Formula, Functional, Result
"10 µm of 3C-GaN, doped to 7e15 cm⁻³", VASP (mBJ), electron drift velocity at the breakdown field 0.965 10⁷ cm/s; threshold energy for hole-initiated impact ionization 4.04 eV
"4H-Al₃GaN₄ (thickness 3.2 µm, doping 2e15 cm⁻³)", "PBE electron-phonon scattering with PBE bands corrected to HSE06, in an energy-diffusion equation", electron drift velocity at the breakdown field 0.659 10⁷ cm/s